1. bare Ta(110), surface Ta atom (bonded to 10 Ta, and to 2 C and W of the adsorbate; level with the adsorbate-free surface's top heavy atom) beside reacted W(CO)6 (split into C5O5W (on Ta) and CO (on Ta)), coverage 0.81 per nm²: r2SCAN ΔSCF on r2SCAN+rVV10 geometries (remark: its lab check passed, but had no case like this; other products may be lower) Ta 4f7/2 core-level binding energy (CLBE, Fermi-level reference, aligned to one measured peak) 22.08 eV, EB(Ta 4f7/2) − EB(substrate Ta 4f7/2) 0.51 eV, Ta 4f7/2 initial-state shift vs. the substrate line 0.33 eV, final-state relaxation term in BE(Ta 4f7/2) − BE(substrate Ta 4f7/2) 0.18 eV